Formula, Space group, System, Method, Remark, γ_surf [J/m²]
ZnGeAs₂, "Pbam, no. 55", (100)-oriented surface, r²SCAN+rVV10, -, 0.42
HgGa₂SiAs₄, "I4̄, no. 82", (001)-oriented surface, DFT (r2SCAN), may be polar, 0.73
Cs₂ThNi₆P₆, "I4/mmm, no. 139", "(001)-oriented surface, without spin polarization", DFT (r2SCAN), -, 0.36
TlBi, "P2₁/m, no. 11", (010)-oriented surface, DFT (r2SCAN), -, 0.23
ScHfN₂, "P4/nmm, no. 129", (001)-oriented surface, DFT (r2SCAN), -, 1.50
RbKPt, "Pnma, no. 62", (001)-oriented surface, r²SCAN+rVV10, -, 0.38
Li4Ni3Ti2O9, C2/m, (13-2) surface, DFT (r2SCAN), -, 0.92
ordered Sn₀.₅Si₀.₅, "P6₃mc, no. 186", (101̄0)-oriented surface, DFT (r2SCAN), -, 0.86
ZnBe3Se4, Pmn21, (110) surface, r²SCAN+rVV10, -, 0.60
InPaO3, Pm-3m, (210) surface, DFT (r2SCAN), -, 0.70
TiSi₃₉C₄₀, "Pm, no. 6", (100)-oriented surface, DFT (r2SCAN), may be polar, 3.30
TiTa₅Re₄, "P4/mmm, no. 123", (110)-oriented surface, DFT (r2SCAN), -, 3.18
NaSrCaGeN3, C2/m, (001) surface, DFT (r2SCAN), -, 1.04
ordered ZnI₂.₅Cl₀.₅, "C2, no. 5", (010)-oriented surface, DFT (r2SCAN), -, 0.15
ThZr₅Ge₂O₁₆, "P4̄2m, no. 111", (001)-oriented surface, DFT (r2SCAN), -, 1.09
Ca6Ta7N14, P-1, (001) surface, DFT (r2SCAN), -, 1.35